formula, space group, system, theory, remark, result, expt.
zinc-blende ZnS, "F-43m, #216", -, LDA+SOC, -, theoretical maximum bandgap in the neighbourhood of the Fermi energy 1.960 eV; theoretical energy separation between the highest filled and lowest empty states 1.960 eV, "band gap 3.7 eV (sphalerite, 0 K)"
PbBr2, -, "Sb atom occupying a Pb lattice site (SbPb) in a sheet, 25% Sb doping", HSE06, doubtful, theoretical maximum bandgap in the neighbourhood of the Fermi energy 1.379 eV, -